Within GGA-PBE, rock-salt hafnium nitride [Fm-3m, No. 225] (remark: doubtful: it includes the strain energy of another functional's geometry) is found to have a formation energy of -1.71 eV atom⁻¹. In the lab, it shows a formation enthalpy of -369.4 kJ/mol (NaCl type).

The neutral gallium vacancy (site 6 of 8) in Ga8P3As3Sb2 [Pm, No. 6] (32-atom host supercell, chemical potentials taken from the elemental phases) was studied in DFT-LDA (remark: doubtful: it includes the strain energy of another functional's geometry), where its defect formation enthalpy ΔHf equals 2.61 eV.

Within optB86b-vdW, substitutional indium on the palladium site in PdIrGe [P4/nmm, No. 129] (1 in every 8 substituted) (remark: doubtful: it includes the strain energy of another functional's geometry) is found to have an energy of substitution of -0.43 eV.

Within PET-OMat-S (machine-learned potential), Li4SeS3 [P3m1, No. 156] is found to have an atomic volume of 17.1 Å³/atom.

A sheet of Ga2SeS [P63mc] (3 layers) was studied in PBE+D3(BJ) (remark: doubtful), where its conduction band minimum below the vacuum level equals 4.53 eV.

A (0001)-oriented surface of low quartz (silica) (slab thickness = 9.2 Å) was studied in r²SCAN (remark: doubtful: it includes the strain energy of another functional's geometry), where its γ_surf equals 2.50 J/m². Measurements on SiO2 (quartz, P3121) find a mean surface energy of 0.78 J/m² (powder).

Within GGA-PBE, GaInSb2 [P3m1, No. 156] (remark: doubtful) is found to have an elastic constant C44 of 18.61 GPa, a Voigt-Reuss-Hill Poisson ratio ν_VRH of 0.261, an empirically predicted hardness HV of 3.402 GPa, a polycrystalline longitudinal sound velocity of 3.608 km/s, a polycrystalline shear wave velocity of 2.053 km/s and a θD from elastic constants of 211.3 K.

Substitutional hafnium on the titanium site in PbTi2C MAX phase (1 in every 16 substituted) was studied in MACE-MPA-0 (machine-learned potential), where its energy of substitution equals 0.02 eV.

The neutral nitrogen vacancy (site 1 of 2) in beta-tin nitride [P63/m, No. 176] (Sn-rich limit, 28-atom supercell) was studied in PBE+D3, where its defect formation enthalpy ΔHf equals 1.20 eV.

Within GGA-PBE, the tantalum pentoxide(010) surface [Pmmn, No. 59] (slab thickness = 6.6 Å) is found to have a VBM depth below vacuum of 5.60 eV.

HfZrNbN3 [Imm2] was studied in GGA-PBE, where its a equals 3.199 Å, its b equals 4.503 Å, its length of lattice vector c equals 9.645 Å, its mass density equals 9.671 g/cm³, its average distance from each atom to its closest neighbor equals 2.237 Å and its shortest interatomic distance equals 2.212 Å.

Within SCAN, a sheet of Ge2NBr is found to have a conduction band minimum below the vacuum level of 4.36 eV.

Substitutional lithium on the magnesium site in Pd5MgP [P4/mmm, No. 123] (1 in every 4 substituted) was studied in GGA-PBEsol, where its a equals 3.881 Å, its length of lattice vector c equals 6.836 Å, its average nearest-neighbor distance at the 12-coordinate dopant site equals 2.774 Å and its volumetric strain based on volume per atom equals -0.586 %.

Within HSE, a sheet of WSeTe is found to have a calculated widest DOS gap near the Fermi level EF of 1.873 eV and a calculated gap between the highest occupied and lowest unoccupied levels of 1.873 eV.

The neutral selenium vacancy in a sheet of WSSe (36 atoms per supercell) was studied in r²SCAN (remark: doubtful), where its conduction band minimum below the vacuum level equals 3.98 eV.

Within GGA-PBEsol, the PtNi(11-20) surface [R-3m, No. 166] (slab thickness = 5.4 Å) is found to have a density of states within about 0.2 eV of the Fermi energy of 1.828 states/eV per atom, a near-EF spin polarization of -68.31 % and a largest on-site spin moment of 0.904 μB.

Within DFT-LDA, a (0001) film of Fe3Co2 (about 8 Å thick ({111} on the underlying cubic axes), with Pd for the outermost Co) is found to have a workfunction of 4.80 eV.

the ilmenite nickel titanate(0001) surface (slab thickness = 9.0 Å) was studied in r²SCAN (remark: not the ground state; doubtful: it includes the strain energy of another functional's geometry), where its γ_surf equals 1.75 J/m².

the FeNi(11-20) surface [P-6m2, No. 187] (slab thickness = 7.4 Å) was studied in GGA-PBEsol, where its average distance from each atom to its closest neighbor equals 2.415 Å, its height difference between the highest and lowest nuclei in the film equals 6.123 Å and its shortest interatomic distance equals 2.406 Å.

Within LAK, the TiSnPb2O6(100) surface [I4/m, No. 87] (slab thickness = 8.5 Å) is found to have a calculated minimum direct band gap of 2.361 eV.

The (100) surface of ScTaAl2 [Pmn21] (3.8 Å film) was studied in GGA-PBEsol, where its calculated band gap equals 0.00 eV.

Within GGA-PBE, Nb substituting for Ta (site 1 of 2) in LaYTa2O8 [P2] (1 in 4) (remark: doubtful: it includes the strain energy of another functional's geometry) is found to have an energy of substitution of 0.64 eV.

Within GGA-PBEsol, cubic perovskite potassium bismuthate is found to have an atomic volume of 14.9 Å³/atom.

Within PET-OMAD-S (machine-learned potential), substitutional germanium on the gallium site in Ga2InN3 [I-4m2, No. 119] (at a (001) biaxial strain of +2% (ordered structure's axes), site fraction 1/10) is found to have an energy of substitution of 0.55 eV.